{"compound": "Pb3O2(SO3)", "space_group": "Cmc21", "method": "r2SCAN+rVV10 shifted to the HSE06 gap", "refractive index at long wavelengths": 2.21, "electronic permittivity": 4.87, "refractive index at 589 nm": 2.30, "birefringence at long wavelengths": 0.030, "birefringence at 589 nm": 0.029, "Abbe number": 18}
{"compound": "C11H12N2O3S", "space_group": "P-1", "method": "r2SCAN+rVV10 shifted to the HSE06 gap", "refractive index at long wavelengths": 1.81, "electronic permittivity": 3.26, "refractive index at 589 nm": 1.86, "birefringence at long wavelengths": 0.216, "birefringence at 589 nm": 0.240, "Abbe number": 22}
{"compound": "InGaF6", "space_group": "R-3", "method": "r2SCAN shifted to the HSE06 gap", "refractive index at long wavelengths": 1.47, "electronic permittivity": 2.15, "refractive index at 589 nm": 1.47, "birefringence at long wavelengths": 0.001, "birefringence at 589 nm": 0.001, "Abbe number": 85}
{"compound": "Rb2ZrMo3O12", "space_group": "C2/c", "method": "r2SCAN shifted to the HSE06 gap", "refractive index at long wavelengths": 1.85, "electronic permittivity": 3.43, "refractive index at 589 nm": 1.90, "birefringence at long wavelengths": 0.062, "birefringence at 589 nm": 0.066, "Abbe number": 28}
{"compound": "Ca3GeO", "space_group": "Pnma", "method": "r2SCAN shifted to the HSE06 gap", "refractive index at long wavelengths": 3.46, "electronic permittivity": 12.0, "refractive index at 589 nm": 3.39, "birefringence at long wavelengths": 0.015, "birefringence at 589 nm": 0.037, "onset of direct absorption at 1 per μm [eV]": 0.70}
{"compound": "TlIn5S6", "space_group": "P2_1/m", "method": "r2SCAN+rVV10 shifted to the HSE06 gap", "refractive index at long wavelengths": 2.73, "electronic permittivity": 7.44, "refractive index at 589 nm": 3.10, "birefringence at long wavelengths": 0.105, "birefringence at 589 nm": 0.433, "onset of direct absorption at 1 per μm [eV]": 2.06}
{"compound": "Ag6NiF8", "space_group": "R-3", "method": "r2SCAN+U shifted to the HSE06 gap", "refractive index at long wavelengths": 1.86, "electronic permittivity": 3.46, "refractive index at 589 nm": 1.93, "birefringence at long wavelengths": 0.049, "birefringence at 589 nm": 0.059, "onset of direct absorption at 1 per μm [eV]": 2.63}
{"compound": "Tb3FeGaS7", "space_group": "P6_3", "method": "r2SCAN shifted to the HSE06 gap", "refractive index at long wavelengths": 2.43, "electronic permittivity": 5.89, "refractive index at 589 nm": 2.53, "birefringence at long wavelengths": 0.051, "birefringence at 589 nm": 0.071, "onset of direct absorption at 1 per μm [eV]": 2.86}
{"compound": "BeSe2O5", "space_group": "P-1", "method": "r2SCAN+rVV10 shifted to the HSE06 gap", "refractive index at long wavelengths": 1.84, "electronic permittivity": 3.39, "refractive index at 589 nm": 1.88, "birefringence at long wavelengths": 0.204, "birefringence at 589 nm": 0.229, "Abbe number": 32}
{"compound": "Li2Ca2Si5O13", "space_group": "P-1", "method": "r2SCAN shifted to the HSE06 gap", "refractive index at long wavelengths": 1.58, "electronic permittivity": 2.50, "refractive index at 589 nm": 1.59, "birefringence at long wavelengths": 0.005, "birefringence at 589 nm": 0.005, "Abbe number": 76}
{"compound": "SiO2", "space_group": "Cc", "method": "r2SCAN shifted to the HSE06 gap", "refractive index at long wavelengths": 1.45, "electronic permittivity": 2.10, "refractive index at 589 nm": 1.46, "birefringence at long wavelengths": 0.006, "birefringence at 589 nm": 0.006, "Abbe number": 90, "experiment": "refractive index = 1.47 (tridymite, at 589 nm, average over directions), size of the birefringence = 0.004 (tridymite (monoclinic), at 589 nm); SiO2 (phase not stated): electronic permittivity = 2.3 (square of refractive index)"}
{"compound": "Na2Ta2(P2O7)3", "space_group": "P6_3/m", "method": "r2SCAN shifted to the HSE06 gap", "refractive index at long wavelengths": 1.63, "electronic permittivity": 2.65, "refractive index at 589 nm": 1.65, "birefringence at long wavelengths": 0.042, "birefringence at 589 nm": 0.047, "Abbe number": 38}
{"compound": "HgCrSeO6", "space_group": "C2", "method": "r2SCAN shifted to the HSE06 gap", "refractive index at long wavelengths": 2.31, "electronic permittivity": 5.36, "refractive index at 589 nm": 2.52, "birefringence at long wavelengths": 0.246, "birefringence at 589 nm": 0.354, "onset of direct absorption at 1 per μm [eV]": 2.39}
{"compound": "AgCuTiS3", "space_group": "P21/m", "method": "r2SCAN shifted to the HSE06 gap", "refractive index at long wavelengths": 3.29, "electronic permittivity": 10.8, "refractive index at 589 nm": 3.89, "birefringence at long wavelengths": 0.404, "birefringence at 589 nm": 0.492, "onset of direct absorption at 1 per μm [eV]": 1.19}
{"compound": "CaRh2P2", "space_group": "P3221", "method": "r2SCAN shifted to the HSE06 gap", "refractive index at long wavelengths": 5.55, "electronic permittivity": 30.8, "refractive index at 589 nm": 3.90, "birefringence at long wavelengths": 0.556, "birefringence at 589 nm": 1.564, "onset of direct absorption at 1 per μm [eV]": 0.70}
{"compound": "NaBeCrS3", "space_group": "Cmcm", "method": "r2SCAN shifted to the HSE06 gap", "refractive index at long wavelengths": 2.48, "electronic permittivity": 6.13, "refractive index at 589 nm": 2.79, "birefringence at long wavelengths": 0.264, "birefringence at 589 nm": 0.558, "onset of direct absorption at 1 per μm [eV]": 2.42}
{"compound": "Rb2Cu2Si8O19", "space_group": "P21/m", "method": "r2SCAN shifted to the HSE06 gap", "refractive index at long wavelengths": 1.50, "electronic permittivity": 2.26, "refractive index at 589 nm": 1.51, "birefringence at long wavelengths": 0.049, "birefringence at 589 nm": 0.055, "Abbe number": 64}
{"compound": "Rb2Cu2CdCl6", "space_group": "C2/m", "method": "r2SCAN+rVV10 shifted to the HSE06 gap", "refractive index at long wavelengths": 1.81, "electronic permittivity": 3.26, "refractive index at 589 nm": 1.86, "birefringence at long wavelengths": 0.056, "birefringence at 589 nm": 0.068, "onset of direct absorption at 1 per μm [eV]": 2.90}
{"compound": "Ba3Sr2Si2N6", "space_group": "C2/c", "method": "r2SCAN shifted to the HSE06 gap", "refractive index at long wavelengths": 2.28, "electronic permittivity": 5.21, "refractive index at 589 nm": 2.43, "birefringence at long wavelengths": 0.053, "birefringence at 589 nm": 0.073, "onset of direct absorption at 1 per μm [eV]": 2.88}
{"compound": "CaSe2", "space_group": "Pa-3", "method": "r2SCAN+rVV10 shifted to the HSE06 gap", "refractive index at long wavelengths": 2.27, "electronic permittivity": 5.17, "refractive index at 589 nm": 2.41, "Abbe number": 11, "onset of direct absorption at 1 per μm [eV]": 3.16, "theoretical onset above band gap [eV]": 0.06}
{"compound": "Li2HgSnSe4", "space_group": "I-42m", "method": "r2SCAN+rVV10 shifted to the HSE06 gap", "refractive index at long wavelengths": 2.53, "electronic permittivity": 6.38, "refractive index at 589 nm": 2.87, "birefringence at long wavelengths": 0.026, "birefringence at 589 nm": 0.010, "onset of direct absorption at 1 per μm [eV]": 1.82}
{"compound": "YSeF", "space_group": "P4/nmm", "method": "r2SCAN shifted to the HSE06 gap", "refractive index at long wavelengths": 2.48, "electronic permittivity": 6.15, "refractive index at 589 nm": 2.68, "birefringence at long wavelengths": 0.223, "birefringence at 589 nm": 0.348, "onset of direct absorption at 1 per μm [eV]": 2.22}
{"compound": "Ca3Cu2O4I2", "space_group": "I4/mmm", "method": "r2SCAN+rVV10 shifted to the HSE06 gap", "refractive index at long wavelengths": 2.29, "electronic permittivity": 5.27, "refractive index at 589 nm": 2.62, "birefringence at long wavelengths": 0.384, "birefringence at 589 nm": 0.727, "onset of direct absorption at 1 per μm [eV]": 2.60}
{"compound": "BaSnF4", "space_group": "Amm2", "method": "r2SCAN shifted to the HSE06 gap", "refractive index at long wavelengths": 1.65, "electronic permittivity": 2.72, "refractive index at 589 nm": 1.68, "birefringence at long wavelengths": 0.028, "birefringence at 589 nm": 0.030, "Abbe number": 32}